Calculated properties

We ran r2SCAN+D4 on GeWO<sub>4</sub> (space group Cc) and found that its mass density is 6.86 g/cm3.
When CsSbO3 (space group P21/m) is calculated with DFT-r2SCAN, the ΔH<sub>f</sub> is -1.7 eV/atom.
We ran DFT-r2SCAN on the rhenium aluminum silicide ReAlSi (space group Ibam) and found that its electron band mass is 0.54 m₀.
When the hafnium titanium zinc boride HfTiZnB<sub>2</sub> (space group Amm2) is calculated with DFT-r2SCAN, the r2SCAN resistivity of a square wire of width 8 nm at room temperature is 28.5 micro-ohm cm.